{"formula": "ZnGaInO4", "sg": "No. 10", "case": "complex formed by substitutional Hf on the In site and interstitial O, with its cations ordered, in its lowest form at each charge", "xc": "DFT-HSE06", "remark": "not checked against measurements", "ΔV_rel (q = +1, EF = EV) [Å3]": 10.4, "trace of the relaxation volume tensor for q = +1, EF at the CBM [Å3]": 14.1, "dE_f/dε_∥ ((001) biaxial strain, tension positive, charge state +1, EF = E_VBM) [meV/%]": -4, "strain derivative of the defect formation energy under uniaxial tension along [100], charge state +1, Fermi level at the VBM [meV/%]": -44}
{"formula": "fluorinated m-ZrO2(-111), F areal density 18.0 × 10¹⁴ cm⁻²", "case": "reaction Zr(TMEDA)* + 4 F* → Zr vacancy + ZrF4(TMEDA)(g) (TMEDA = tetramethylethylenediamine) at a top Zr atom (originally bonded to already come out onto the surface, 6.4 Å from its site, and has 6 F), in a rebuilt form of the surface, 1.33 nm² cell", "xc": "HSE06-D3(BJ)//r²SCAN+rVV10", "remark": "not checked against measurements; the surface has many rebuilt forms, and lower ones may exist; the surface is metastable, as it has a lower form", "energy required for desorption of the etch product [eV]": 3.12}
{"formula": "substitutional Na on the Ru site in amorphous Ru50Ta50", "case": "mean over sites", "xc": "PBEsol on r²SCAN geometries", "remark": "not checked against measurements; a learned potential made the glass; only 2 sites gave a value", "substitutional formation energy referenced to bulk Na and bulk Ru [eV]": 3.34}
{"formula": "beta-Si3N4", "sg": "No. 176", "case": "substitutional Sb on the Si site, with the pure elements as reservoirs", "xc": "r²SCAN with HSE06 band edges", "remark": "not converged with the cell's size; not checked against measurements", "defect formation enthalpy with the Fermi energy at midgap [eV]": 6.79, "q minimizing the formation energy E_f(q) at EF = Eg/2 above the VBM [e]": -1}
{"formula": "(001)Si/SiO2 structure (model no. 2)", "case": "Si atom (bonded to 4 Si at 2.35 to 2.51 Å; 4.2 Å from the defect's centre; 6.7 Å into the Si from the interface) at interstitial H (charge -1; 9.1 Å into the Si from the interface) in a stack", "xc": "HSE06 ΔSCF", "remark": "atoms' shifts narrowly missed their lab check; one small model of the interface; the frozen core made Si's shifts 12% too large in test molecules", "Si 2p XPS chemical shift from the mean binding energy inside the defect-free silicon [eV]": -0.81}
{"formula": "SiH adsorbed on the Si-terminated HfSi(210) surface (b < c < a)", "xc": "rev-vdW-DF2", "remark": "this method missed its lab check", "formation energy relative to SiH4(g) and H2(g) [eV]": -0.22}
{"formula": "α-quartz SiO2(0001) with a geminal silanol density of 9.7 nm⁻²", "case": "surface O atom (bonded to H and Si, and to In of the adsorbate; donating an H bond to O; 0.2 Å below the adsorbate-free surface's top heavy atom) beside intact adsorbed InMe3, coverage 0.70 per nm²", "xc": "HSE06 ΔSCF on r²SCAN+rVV10 geometries", "remark": "its lab check passed, but had no case like this", "O 1s core-electron binding energy (CEBE) from the adsorbate-free substrate's vacuum level on a scale anchored to one measured line [eV]": 538.23, "ΔBE(O 1s) vs. the substrate peak [eV]": 0.25}
{"formula": "reaction Zr(N(CH3)2)4* + H* → Zr(N(CH3)2)3* + HN(CH3)2* on Si-terminated ZrSi2(021) (axes c < a < b)", "xc": "rev-vdW-DF2", "remark": "this method puts whole depositions too far uphill", "reaction energy E_rxn, non-interacting separate adsorbates [eV]": -0.09}
{"formula": "non-crystalline In–Ga–Zn oxide with [In]:[Ga]:[Zn] = 1:3:2", "case": "Ga atom (bonded to 5 O; 3.93 Å from the defect) at an O vacancy holding one H (charge +1; as H on metal; the missing O was bonded to 1 Ga and 3 Zn; nearest metals Ga at 1.7 Å, Zn at 2.1 Å, Zn at 2.1 Å, Zn at 2.3 Å and Ga at 3.0 Å)", "xc": "DFT-r2SCAN", "remark": "such values missed their lab check; a learned potential made the glass", "⁷¹Ga quadrupole coupling constant (C_Q) [MHz]": 33.3, "EFG tensor asymmetry": 0.14}
{"formula": "pristine C54 TiSi2(001)", "case": "C atom (bonded to 2 H, C and Ga; one of 2 alike) of intact adsorbed GaEt3, coverage 0.64 per nm²", "xc": "r²SCAN ΔSCF on r²SCAN+rVV10 geometries", "remark": "not checked against measurements; the thin slab distorts; the surface is metastable, as it has a lower form; at best metastable, as a reacted form is lower", "core-level C 1s binding-energy shift (relative to C bonded to 2 H, C and Ga in gaseous GaEt3, after adding the adsorbate-free surface's work function) [eV]": -1.90, "initial-state part of the C 1s shift (relative to C bonded to 2 H, C and Ga in gaseous GaEt3, after adding the adsorbate-free surface's work function) [eV]": 0.09, "final-state (screening) part of the C 1s shift (relative to C bonded to 2 H, C and Ga in gaseous GaEt3, after adding the adsorbate-free surface's work function) [eV]": -1.99}
{"formula": "V_O near the orthorhombic Hf0.5Zr0.5O2(100)/amorphous SiO2 interface", "case": "0.3 Å into the orthorhombic Hf0.5Zr0.5O2 from interface 1, at a site bonded to 1 Hf + 1 Si + 1 Zr, Fermi level at the VBM of orthorhombic Hf0.5Zr0.5O2, against O2 molecules", "xc": "DFT-r2SCAN", "remark": "one site in one model; not checked against measurements", "E_form(q = +2) [eV]": -0.46, "E_form(q = +1) [eV]": 3.31, "E_form(q = 0) [eV]": 5.62, "E_form(q = -1) [eV]": 9.80, "E_form(q = -2) [eV]": 14.07}
{"formula": "bare amorphous Al2O3", "case": "C atom (in C2H6Al; bonded to 3 H and Al) of reacted AlMe3 (split into C2H6Al (on Al and O) and CH3 (on Al)), coverage 0.90 per nm²", "xc": "HSE06 ΔSCF on r²SCAN+rVV10 geometries", "remark": "its lab check passed, but had no case like this; one small patch, and a learned potential made the glass; other products may be lower", "C 1s core-electron binding energy (CEBE) from the adsorbate-free substrate's vacuum level on a scale anchored to one measured line [eV]": 289.81}
{"formula": "Ru(0001) surface covered by a quarter monolayer of oxygen on hcp sites in a (2×2) pattern", "case": "tricarbonyl(trimethylenemethane)ruthenium adsorbed, 1.01 nm² cell", "xc": "transition-state theory on r²SCAN+rVV10", "remark": "not checked against measurements", "Arrhenius parameter Ea of molecular desorption at 250 °C [eV]": 3.36, "base-10 logarithm of the Arrhenius A factor for non-dissociative desorption in s⁻¹ at 250 °C": 20.7, "log10 of the rate constant for non-dissociative desorption in s⁻¹ at 150 °C": -19.3, "log10 of the rate constant for non-dissociative desorption in s⁻¹ at 250 °C": -11.6, "log10 of the rate constant for non-dissociative desorption in s⁻¹ at 350 °C": -6.4, "log10 of the rate constant for non-dissociative desorption in s⁻¹ at 450 °C": -2.7}
{"formula": "Si(001) 2x1 (rest of the surface covered with Cl)", "case": "reaction H2O(g) → OH* + H* (dissociative adsorption) at the two atoms of one dimer (bare Si and bare Si), 2.36 nm² cell", "xc": "HSE06-D3(BJ)//r²SCAN+rVV10 with a ωB97M-V cluster correction", "remark": "r2SCAN+rVV10 missed its lab check on barriers", "activation energy Ea measured from the adsorbed state [eV]": 0.62, "E(TS) − E(separated reactants) [eV]": -0.63, "energy barrier in the reverse direction [eV]": 2.30}
{"formula": "F_O in a-In2O3", "case": "at an O site originally bonded to In at 2.04 Å, In at 2.05 Å, In at 2.10 Å, Fermi level at the conduction band minimum, against ½F2 and ½O2", "xc": "DD-PBE0", "remark": "a learned potential made the glass; not checked against measurements; one site in one model; may include the glass's own relaxation", "E_form, charge state +1 [eV]": -1.02}
{"formula": "non-crystalline In–Ga–Zn oxide with [In]:[Ga]:[Zn] = 3:1:1", "case": "In atom (bonded to 5 O; to 6 O without the defect; 3.78 Å from the defect) at an O vacancy holding one H (charge +1; as H on metal; the missing O was bonded to 3 In and 1 Ga; nearest metals Ga at 1.7 Å, In at 2.3 Å, In at 2.6 Å, In at 2.7 Å and In at 3.3 Å)", "xc": "HSE06 on r²SCAN geometries", "remark": "such values missed their lab check, which had only other elements; a learned potential made the glass", "¹¹⁵In quadrupolar coupling constant C_Q [MHz]": 233}
{"formula": "AlH(CH3)Cl on the Al-terminated (001) surface of θ-phase CuAl2", "xc": "rev-vdW-DF2", "minimum Al-Al bond length between adsorbate and surface [Å]": 2.62, "nearest-neighbour Cl_ads–Al_surf distance [Å]": 2.46, "nearest-neighbour H_ads–Al_surf distance [Å]": 1.75, "adsorbate Al–C bond length [Å]": 1.96, "adsorbate C–H bond length [Å]": 1.10, "adsorbate Al–Cl bond length [Å]": 2.28}
{"formula": "monoclinic HfO2", "sg": "No. 14", "case": "substitutional Co on the Hf site, charge -2, spin 3/2, about C1 symmetry, nucleus: O with 2 Hf at 1.98 to 2.00 Å and 1 Co at 2.16 Å, 2.16 Å from the atom with the most spin", "xc": "r²SCAN on HSE06 geometries", "quadrupolar coupling constant χ of oxygen-17 [MHz]": -0.40, "net spin within the atom's Voronoi cell [electrons]": 0.049}
{"formula": "a 6-atom Al cluster on graphene", "case": "lowest form found, unreacted with the surface", "xc": "rev-vdW-DF2", "remark": "the same calculation in r2SCAN+rVV10 missed its lab check; a larger cell may hold a lower, longer shape; the program warned about an electronic state", "single-atom removal energy, referenced to an isolated adatom on the surface [eV]": 1.63}
{"formula": "one Hf atom on free-standing monolayer 1T-PtS2 with one S vacancy in the upper face", "xc": "HSE06+rVV10 on r²SCAN+rVV10 geometries", "remark": "not checked against measurements; a trap on the path costs more to leave; from below, a trap on the path costs more to leave; assumes that the spin changes freely", "top-to-bottom penetration barrier (Eb) from the as-landed adsorbed state [eV]": 3.07, "permeation barrier through the sheet from the lower side, relative to the adsorption site where the atom lands [eV]": 0.27}
{"formula": "bcc W asymmetric Σ75 (3 -4 0)/(2 -11 10) GB, 52.2° misorientation, with interstitial C", "case": "site ranked 17 of 135 from the most stable by a learned potential, 0.66 solute atoms per nm²", "xc": "DFT-r2SCAN", "remark": "not checked against measurements", "solute energy relative to that at its most favourable site in bulk W (negative values indicate a segregation tendency) [eV]": -2.28}
{"formula": "CHF3 on a suspended single layer of MoS2", "case": "coverage 0.72 per nm², intact", "xc": "HSE06-D3//r²SCAN+rVV10", "remark": "not checked against measurements", "ΔE_ads (negative means binding) [eV]": -0.19}
{"formula": "gaseous TaF4(OH)", "case": "name: tetrafluoro(hydroxo)tantalum", "xc": "B2GP-PLYP-D3(BJ)//ωB97X-D3(BJ)", "remark": "not checked against measurements", "vertical IE [eV]": 13.76, "IE_ad [eV]": 11.55, "vertical electron affinity (VEA) [eV]": 0.13, "adiabatic electron affinity [eV]": 0.88, "E(neutral) − E(anion) at the anion's equilibrium geometry [eV]": 2.06}
{"formula": "rearranged form of bare β-Ga2O3(010), after replacing 5.1 O per nm² by S", "case": "reaction O(surface) + H2S(g) → S(surface) + H2O(g), 1.37 nm² cell", "xc": "HSE06//r²SCAN+rVV10", "remark": "not checked against measurements", "average reaction energy from zero to this coverage [eV]": -1.00, "mean energy of reaction for raising the coverage from 2.9 per nm² to this value [eV]": -0.61}